DFT results

single H atom adsorbed on the bare (001) surface of W2N in the tetragonal β-Mo2N structure | rev-vdW-DF2 (remark: not checked against measurements; the surface is metastable, as it has a lower form) | Ead, free-atom reference (negative for exothermic adsorption) -3.029 eV
a single Mo adatom on Co(0001) with In in a quarter of its top layer | RPBE (remark: the same calculation in r2SCAN+rVV10 missed its lab check on metal adatoms; the adatom is metastable, as it's lower once it enters or rearranges the surface; the added element's arrangement is assumed) | Ead, free-atom reference (negative for exothermic adsorption) -3.372 eV
isolated Ru adatom on Ru(0001) carrying one O atom per four surface atoms | RPBE (remark: the same calculation in r2SCAN+rVV10 missed its lab check on metal adatoms; the adatom is metastable, as it's lower once it enters or rearranges the surface; the added element's arrangement is assumed) | Ead, free-atom reference (negative for exothermic adsorption) -4.148 eV
a single In adatom on bare InAs(110) | HSE06+D3(BJ)//r2SCAN+rVV10 (remark: the same calculation in r2SCAN+rVV10 missed its lab check on metal adatoms) | Ead, free-atom reference (negative for exothermic adsorption) -2.052 eV
single ruthenium adatom on Cu(111) whose surface layer is a quarter Ta | GGA-PBEsol (remark: the same calculation in r2SCAN+rVV10 missed its lab check on metal adatoms; the adatom is metastable, as it's lower once it enters or rearranges the surface; the added element's arrangement is assumed) | Ead, free-atom reference (negative for exothermic adsorption) -6.210 eV
single W adatom on clean MgO(100) | rev-vdW-DF2 (remark: the same calculation in r2SCAN+rVV10 missed its lab check on metal adatoms) | Ead, free-atom reference (negative for exothermic adsorption) -1.672 eV
adsorbed Mo monomer on graphene | r2SCAN+rVV10 (remark: this method missed its lab check on metal adatoms; functionals disagree on its spin) | Ead, free-atom reference (negative for exothermic adsorption) -0.296 eV
a single Ru adatom on W(110) with Mg in a quarter of its top layer | RPBE (remark: the same calculation in r2SCAN+rVV10 missed its lab check on metal adatoms; the added element's arrangement is assumed) | Ead, free-atom reference (negative for exothermic adsorption) -6.334 eV